HI adsorbed on Ru(0001) precovered with 6.9 CH3 per nm², 1.02 nm² cell by rev-vdW-DF2 (remark: this method missed its lab check on clean surfaces; an adsorbed state may be short-lived; it binds differently on the clean surface) => change in adsorption energy from the clean surface (positive if weaker) 0.55 eV
Rh(C2H4)2(acac) adsorbed on Rh(111) precovered with 1.3 acac per nm², 1.57 nm² cell, acac: acetylacetonate by optB88-vdW//rev-vdW-DF2 (remark: the same calculation in rev-vdW-DF2 missed its lab check on clean surfaces; it may split as it lands) => change in adsorption energy from the clean surface (positive if weaker) 0.07 eV